Simulation summary

Task: estimate the r2SCAN+rVV10 result for Mn2HfSr3O9 (P4mm) ((001) in-plane biaxial strain of -2.25%).
Answer: near-Fermi-level density of states (DOS, window half-width ≈ 0.4 eV) 0.180 states/eV per atom and maximum local spin moment 2.745 μ_B

Q: What does PBE+D3(BJ) give for VMoW2S8 (Pmm2)?
A: The cell length a is 3.151 Å, the cell length b is 11.90 Å, the unit-cell edge length c is 5.463 Å, the ρ_calc is 6.248 g cm⁻³, the average nearest-neighbour interatomic distance is 2.380 Å and the minimum distance from V to its nearest neighbors is 2.346 Å.